compound & symmetry & case & functional & remark & result \\
\hline
NbVSi & Pnma & (001) facet, 15.7-Å-thick slab & HSEsol & - & average DOS within approximately ±0.2 eV of the Fermi level 0.397 states/eV per atom \\
Ni$_2$AuZn & I$\bar{4}$m2 & (100) facet, 7.5-Å-thick slab & BLYP & - & average DOS within approximately ±0.2 eV of the Fermi level 1.179 states/eV per atom \\
ordered In$_{0.5}$Al$_{0.5}$P$_{0.5}$Sb$_{0.5}$ & P2$_1$/m & (001) facet, 9.7-Å-thick slab & GGA-PBEsol & doubtful & E$_{vac}$ − E$_F$ 4.28 eV \\
ZrRu$_3$C & Pm$\bar{3}$m & substitutional yttrium on the zirconium site (YZr), 1/8 substitution & r²SCAN & - & substitutional energy 0.36 eV \\
CaMg$_3$O$_8$ & R$\bar{3}$ & - & DD-PBE0 & - & computed energy band gap 7.35 eV \\
CaYCu$_2$Ga$_4$ & Amm2 & (110) facet, 7.1-Å-thick slab & HSE & - & computed energy band gap 0.00 eV \\
Ru$_7$Ir$_5$ & P3m1 & - & HISS & - & average DOS within approximately ±0.4 eV of the Fermi level 0.601 states/eV per atom \\
Al$_2$W$_5$ & R$\bar{3}$m & - & r2SCAN+D3(BJ) & - & average DOS within approximately ±0.4 eV of the Fermi level 0.668 states/eV per atom \\
Nb$_2$RhCo & P4/mmm & (110) facet, 7.9-Å-thick slab & r²SCAN & - & average nearest-neighbor distance 2.590 Å; slab thickness between the outermost nuclei 5.951 Å; separation of the closest pair of atoms 2.545 Å \\
Hf$_2$Mo$_4$CN$_5$ & C2 & neutral vacancy on the molybdenum sublattice (VMo) (site 2 of 2), cell size N$_{atoms}$ = 36 & HSE & - & average DOS within approximately ±0.4 eV of the Fermi level 0.251 states/eV per atom \\
CoTeI & C2/m & sheet, 3L & HSE & - & EA 4.03 eV \\
FePt$_2$Zn & P4/mmm & (110) facet, 5.9-Å-thick slab & WC & - & magnetization M 0.90 μB/atom \\
Hf$_3$VS$_2$Se$_6$ & Cm & sheet, 2L & rVV10 & - & cleavage energy E$_{cl}$ 0.42 J/m² \\
La$_2$NiPtSn & Pm & - & r2SCAN+rVV10 & - & computed energy band gap 0.00 eV \\
Ag4Al3 & R3m & - & EAM (force field) & - & V/N 16.8 Å³/atom \\
Pd$_3$AuBi$_6$Sb$_2$ & R$\bar{3}$ & (0001) facet, 11.9-Å-thick slab & r²SCAN & - & E$_{vac}$ − E$_F$ 4.24 eV \\
La2In & Pnma & (001) surface, 9.8 Å film & r²SCAN & doubtful: it includes the strain energy of another functional's geometry & surface energy σ 0.94 J/m² \\
Mg$_2$PbF$_6$ & P$\bar{3}$1m & neutral vacancy on the fluorine sublattice (VF), 27-atom host supercell, chemical potentials taken from the elemental phases & MS2 & doubtful: it includes the strain energy of another functional's geometry & formation enthalpy 5.97 eV \\
ordered Mg$_{0.75}$Zn$_{0.25}$WO$_4$ & C2 & - & PET-OMAD-S (machine-learned potential) & - & VRH shear modulus G 58.93 GPa; modulus of elasticity (Hill average) 155.5 GPa; highest zone-center phonon frequency of the computed cell 892.9 1/cm; alloy formation enthalpy from the P2/c parent compounds ZnWO$_4$ and MgWO$_4$ -0.216 meV atom⁻¹; Hill-averaged Poisson ratio 0.319; speed of sound (longitudinal, polycrystalline) 5.580 km/s \\
BaAu$_2$BiSb & P4/nmm & (100) facet, 7.4-Å-thick slab & LDA & - & E$_{vac}$ − E$_F$ 3.98 eV \\
ordered GaP$_{0.5}$As$_{0.5}$ & - & (010) film, t$_{film}$ ≈ 14 Å, surface ∥ parent {11-20}_hex & PBEsol+D3 & - & ionization energy 4.85 eV \\
FeAuSb$_4$ & P2$_1$/c & - & MACE-MPA-0 (machine-learned potential) & - & V/N 22.9 Å³/atom \\
Hf$_6$C$_5$O & C2/m & (010) facet, 9.8-Å-thick slab & r²SCAN & - & surface energy σ 4.38 J/m² \\
Y$_2$ScAlO$_6$ & P2$_1$/c & substitutional lanthanum on the yttrium site (LaY), 1/8 substitution & r²SCAN & - & substitutional energy 0.49 eV \\